{"formula": "VWN₂", "sg": "P6₃/mmc, #194", "case": "ISPIN = 1", "xc": "r2SCAN", "ρ [g cm⁻³]": 11.58, "cohesive energy E_c [eV/atom]": 6.39, "DOS at E_F [per eV per atom]": 0.43}